formula; symmetry; system; theory; remark; result
CoPtNiAl3; P4/mmm; point defect Au_Pt, 1 in 8; r2SCAN+rVV10; doubtful: the cells may differ in a second way, such as a distortion that only some of them made, so their differences needn't come from the stated change; DOS within ~0.4 eV of E_F 0.394 states/eV per atom
full-Heusler TiFe2Si; -; (1 1 0) face, 4.0 Å film; BEEF-vdW; doubtful; WF 4.37 eV